Computed values

When a (100)-oriented tetragonal NiNb8 surface (space group I4/mmm, no. 139) (film thickness 14.3 Å) is calculated with DFT (PBEsol), the work function is 3.76 eV.
When Y substituting for Cr in C40 CrSi2 (space group P6222) (11.1% Y) is calculated with DFT-LDA (remark: doubtful: the moment doesn't fit the electron count, so bands are partly filled on this k-mesh), the calculated energy gap between occupied and unoccupied states is 0.000 eV.
When the (11-20) surface of Ga5NP3As (space group R3m) (7.5 Å film) is calculated with HSE06 hybrid DFT, the ionization potential is 5.73 eV.
When the (101) surface of Co2CuAl3 (space group P4/mmm) (5.4 Å film) is calculated with HSE12s (remark: doubtful: it includes the strain energy of another functional's geometry), the γ_surf is 0.91 J/m^2.
We ran r2SCAN meta-GGA on the point defect F_O (next to 3 Cd and 1 Cu) in trigonal Zn2CdCuO4 (space group P3m1, no. 156) (6.25% F-doped) and found that its DOS within ~0.4 eV of E_F is 0.228 states/eV per atom, its spin polarization ratio near the Fermi energy is -60.21 %, its total magnetization of the cell is 3.008 μ_B and its largest single-site spin moment (m_max) is 0.546 μ_B.
We ran r2SCAN meta-GGA on a (10-11)-oriented AlB2-type yttrium disilicide surface (film thickness 15.7 Å) and found that its work function is 4.07 eV. Experimentally, YSi2 (phase not stated) has a work function of 3.48 eV (thermionic emission).
We ran HSE06 hybrid DFT on orthorhombic Pd2ScLu (space group Immm, no. 71) and found that its DOS within ~0.4 eV of E_F is 0.492 states/eV per atom.
When the neutral point defect V_Ca in trigonal Al3AuCa3Ge2 (space group P31m, no. 157) (27-atom simulation cell, with respect to the elemental phases) is calculated with HSE06 hybrid DFT (remark: doubtful: it includes the strain energy of another functional's geometry), the defect formation enthalpy ΔH_f is 2.85 eV.
When a neutral Pd vacancy in Hf3Pd4Ge2Si2 (space group C2/m) (33-atom cell, from the pure elements) is calculated with vdW-DF-C09 (remark: doubtful: it includes the strain energy of another functional's geometry), the defect formation enthalpy ΔH_f is 1.94 eV.
When the neutral point defect Sc_Ga in hexagonal Al3Ga2PtSc3 (space group P-62m, no. 189) (27-atom supercell) is calculated with r2SCAN meta-GGA, the average outward displacement of the defect's nearest neighbors is 0.091 Å and the max. displacement of host atoms is 0.120 Å.
When the neutral point defect V_Ge in orthorhombic ordered HfSn0.5Ge0.5O4 (space group Pmmm, no. 47) (48-atom simulation cell, with respect to the elemental phases) is calculated with DFT (PBEsol), the defect formation enthalpy ΔH_f is 10.41 eV.
We ran HSE06 hybrid DFT on a (100)-oriented tetragonal Ni2Zr2Sb surface (space group P4/mbm, no. 127) (film thickness 10.2 Å) and found that its calculated electronic band gap is 0.00 eV.
When the point defect Cd_Pd in tetragonal Sn2Pd4Ca (space group I4/mcm, no. 140) (substituted fraction x = 1/16) is calculated with r2SCAN meta-GGA, the a-axis lattice constant is 8.071 Å, the lattice constant c is 8.555 Å, the average bond length at the dopant site (11 nearest neighbors) is 2.952 Å and the ΔV/V (per-atom volumes) is 1.605 %.
We ran HISS on the point defect Al_Ir in monoclinic IrCs2F2Br4 (space group C2/m, no. 12) (substituted fraction x = 1/4) and found that its calculated energy gap between occupied and unoccupied states is 0.909 eV, its total magnetization of the cell is 4 μ_B and its largest single-site spin moment (m_max) is 1.121 μ_B.
We ran r2SCAN meta-GGA on Li2BaCd2Ge2 (space group C2/m) and found that its DOS within ~0.4 eV of E_F is 0.228 states/eV per atom.
When monoclinic Sn2Zn2Cu4CSe7 (space group Cm, no. 8) (pair in the far arrangement) is calculated with r2SCAN meta-GGA (remark: doubtful), the pair association energy (negative favors association) is -0.097 eV.
When tetragonal CuIr4Sr2Sb3 (space group P-4m2, no. 115) is calculated with r2SCAN meta-GGA, the a-axis lattice constant is 4.368 Å, the lattice constant c is 10.96 Å, the density ρ is 10.90 g/cm³, the mean distance to the closest neighbouring atom is 2.748 Å and the average bond length from Sr to its 16 closest atoms is 3.428 Å.
When Zn2PAt (space group I-42d) is calculated with HSE06 hybrid DFT, the a-axis lattice constant is 6.082 Å, the lattice constant c is 11.74 Å, the density ρ is 5.686 g/cm³, the mean distance to the closest neighbouring atom is 2.477 Å and the shortest interatomic distance d_min is 2.306 Å.
We ran r2SCAN meta-GGA on orthorhombic AuB (space group Fmmm, no. 69) and found that its DOS within ~0.4 eV of E_F is 0.247 states/eV per atom.
When P substituting for O in Ba3SiO (space group Imma) (1 in 6) is calculated with optB86b-vdW (remark: doubtful: it includes the strain energy of another functional's geometry), the substitution energy is 4.86 eV.
We ran sX-LDA on a (11-20)-oriented rhombohedral TlAcSe2 surface (space group R-3m, no. 166) (film thickness 4.5 Å) and found that its calculated lowest direct bandgap is 2.463 eV.
When Mg substituting for Ti in Ag2Ti2HfS6 (space group P-31m) (25% Mg) is calculated with DFT (PBEsol), the DOS within ~0.4 eV of E_F is 0.410 states/eV per atom.
When the (010) surface of Ca2SiO4 (space group C2/c) (11.0 Å film) is calculated with DFT (PBEsol), the ionization potential is 6.48 eV.
When monoclinic SnZn2Se3S (space group Cm, no. 8) is calculated with SOGGA11, the R(589 nm) is 22.54 %, the optical constant n at 589 nm is 2.772, the optical extinction coefficient at a wavelength of 589 nm is 0.294, the optical constant n at 193 nm is 2.143 and the optical extinction coefficient at a wavelength of 193 nm is 1.536.